Simulation summary

r²SCAN+rVV10 gives a Pca2_1 HfO2 (011) slab in vacuum (12 cation layers) (polar axis c, bare) (remark: this method missed its lab check; it may have no barrier to the lower form; only metastable) a relaxation of the metal-layer spacing d_7,8 compared with the bulk crystal (first layer on the positive side of the polarization) of -1.5 %, a relaxation of the metal-layer spacing d_8,9 compared with the bulk crystal (first layer on the positive side of the polarization) of 4.1 %, a relaxation of the metal-layer spacing d_9,10 compared with the bulk crystal (first layer on the positive side of the polarization) of -4.9 %, a relaxation of the metal-layer spacing d_10,11 compared with the bulk crystal (first layer on the positive side of the polarization) of 10.7 % and a relaxation of the metal-layer spacing d_11,12 compared with the bulk crystal (first layer on the positive side of the polarization) of -16.6 %.
HSE06 ΔSCF on r²SCAN+rVV10 geometries gives an O atom (in C6H18N3O3Sn; bonded to 2 O) of the adsorbed product of the step O-Sn(NMe2)3* + O3 → O-Sn(NMe2)2(NMeCH2-OOOH)* (earlier: Sn(NMe2)4 binds at O-H and loses NMe2 as HNMe2) on α-cristobalite SiO2(101) surface with 4.9 single silanol groups per nm² (coverage 0.61 per nm²) (remark: not checked against measurements; the product may have lower forms; less sure, as electrons probably drifted into a level that the hole pulls down) a core-level O 1s binding-energy shift (relative to O bonded to 2 O in gaseous O3) of -6.43 eV.
HSE06 gives interstitial nitrogen in β-silicon nitride (charge -2, spin 1/2, about C1 symmetry, nucleus: N with 3 Si at 1.76 to 1.83 Å, part of the defect and with the most spin) (remark: this charge is never the stable one) a p-projected spin magnetization within the atom's PAW sphere of 0.386 electrons.
rev-vdW-DF2 predicts that WF6 adsorbed on the bare (110) facet of Mo (coverage 0.89 per nm², reacted: split into WF5 (on Mo) and F (on Mo), 1 W-F bond opened) (remark: the same calculation in r2SCAN+rVV10 missed its lab check; other products may be lower) has an energy change on reactive adsorption of the gas-phase molecule (negative if exothermic) of -3.16 eV.
rev-vdW-DF2 with HSE06 band edges predicts that an interstitial hydrogen atom in monoclinic Al7BN8 in Cm (an ordered alloy, with the pure elements as reservoirs) (remark: a lower state may be missing; not checked against measurements) has a defect formation energy with EF halfway between the VBM and CBM of 0.07 eV and a lowest-formation-energy charge state at midgap of 1 e.
LAK ΔSCF on r²SCAN geometries predicts that a Zn atom (neighbours O at 1.94, 2.02, 2.03, 2.15 and 2.31 Å; nearest metal In at 2.94 Å; 2.32 Å from the defect) at interstitial H (charge +1; as a hydroxyl; nearest metals Zn at 2.3 Å, In at 2.4 Å, Ga at 2.5 Å, Zn at 2.7 Å and In at 3.0 Å) in amorphous In-Ga-Zn-O (In:Ga:Zn = 4:2:3) (remark: not checked against measurements; a learned potential made the glass; includes a lasting rearrangement of the glass; without the cell's charged background, about 0.2 eV higher per unit of positive charge) has a XPS chemical shift ΔEb of the Zn 2p level relative to its mean in the defect-free film of 0.46 eV.
r2SCAN predicts that interstitial H near the interface of amorphous Al2O3 on amorphous InGaZn4O7 (1.5 Å into the amorphous Al2O3 from interface 2, bonded to 1 O at charge +1, bonded to 2 In at charge -1, Fermi level at the VBM of amorphous InGaZn4O7, against H2 molecules) (remark: one site in one model; its depth differs with its charge; not checked against measurements) has a formation energy of the defect with charge q = -1 of 2.98 eV.
PW6B95-D3(BJ)//ωB97X-D3(BJ) gives the reactant complex of the gas-phase protolysis AlCl3 + HN(CH3)2 → Al(N(CH3)2)Cl2 + HCl (singlet) (remark: not checked against measurements) a relative enthalpy at 298 K (vs. separated reactants) of -177.6 kJ mol⁻¹.
r2SCAN gives a Si dangling bond (backed by three Si, a model of the Pb1 centre) near the interface of Si(001)/SiO2 system (0.6 Å into the Si from interface 2, total charge +1, reaction: Si-H → bare Si + H in a nearby bond) (remark: one path at one site in one model; the same calculation in HSE06 missed its lab check) an activation energy of the reverse reaction of 0.64 eV.
scalar-relativistic r²SCAN gives an isolated pair of neutral C and Ge atoms (lowest electronic state found, spin-unrestricted) a S² expectation value at an internuclear distance of 0.9 Å of 0.00, a S² expectation value at an internuclear distance of 1 Å of 0.00, a S² expectation value at an internuclear distance of 1.1 Å of 0.00, a S² expectation value at an internuclear distance of 1.2 Å of 0.00, a S² expectation value at an internuclear distance of 1.3 Å of 0.00 and a S² expectation value at an internuclear distance of 1.4 Å of 0.05.
r²SCAN+rVV10 gives Zr single atom on suspended monolayer h-BN with a single V_B defect (where it lands) (remark: this method missed its lab check) a distance of the atom from the monolayer mid-plane of 1.42 Å.
ωB97M-V//ωB97X-D3(BJ) gives the gas-phase dissociative ionization e⁻ + AlF3(NHMe2) → AlF3 + HNMe2⁺ + 2 e⁻ (remark: not checked against measurements) a 0 K thermochemical limit for the reaction of 10.11 eV.
r²SCAN+rVV10 gives pentanenitrile adsorbed on bare Ru(0001) (1.01 nm² cell) a Δμ per cell on adsorption (positive for positive end outward) of 0.46 e Å, an adsorption-induced work function change of -0.84 eV, a ΔE_ZPE of adsorption of -0.06 eV and an entropy of adsorption in the harmonic approximation at 250 °C and 1 bar of -203 J/(mol K).
ωB97M-V/SMD//B3LYP-D4 gives the breaking of the Ga-N bond in a cluster model of GaN, Ga(OH)2(H2O)-NHGa(OH)2(H2O), on reaction with F⁻ in the aqueous phase (3 further explicit waters, etchant at 1 mol/L, a path on which the metal first binds the new group) (remark: this method missed its lab check; the metal has fewer neighbors than in many solids, so may react far more easily than its film; the metal may hold too few waters; ωB97M-V's barriers on metals are below measured ones; forms with a further bridge, which can be much lower, were left out) a gas-phase electronic contribution to the activation free energy at 25 °C of 71.8 kJ mol⁻¹, a continuum solvation correction ΔΔG_solv to the free-energy barrier at 25 °C of -12.8 kJ mol⁻¹, a zero-point vibrational energy (ZPVE) contribution to the Gibbs energy of activation at 25 °C of -7.6 kJ mol⁻¹, a thermal enthalpy contribution to the Gibbs free energy of activation at 25 °C of -1.2 kJ mol⁻¹ and an entropic component of the activation free energy (−TΔS, 25 °C) of 2.6 kJ mol⁻¹.
RPBE on rescaled rev-vdW-DF2 geometries gives one Cl-for-Si substitution 3.1 Å deep in PtSi(011) with Si termination (axes b < a < c) (remark: the same calculation in rev-vdW-DF2 missed its lab check on pure metals) a Cl_Si defect formation energy with chemical potentials fixed by gas-phase HCl minus ½ H2 for Cl and the elemental solid for Si of 3.62 eV and a segregation energy E_seg with respect to the same type of site at a depth of 5.1 Å (negative if this site is favoured) of 0.14 eV.
PBEsol gives hexagonal CaZnSn in P63/mmc (r2SCAN structure) a ballistic conductance per unit area across the (0001) plane of 0.0535 ×10¹⁵ S/m², a ballistic conductance per unit area across the (10-10) plane of 0.115 ×10¹⁵ S/m², a ballistic conductance per unit area across the (11-20) plane of 0.118 ×10¹⁵ S/m² and a ballistic conductance per unit area across the (10-11) plane of 0.108 ×10¹⁵ S/m².